First-principles data

At the r2SCAN level, tetragonal Zn2PtNiZr2Mg2 in P-4m2 shows a 3d orbital population per Zn atom (occupied states) of 9.9 and a DOS-weighted average of E − EF over occupied Zn 3d states of -7.44 eV.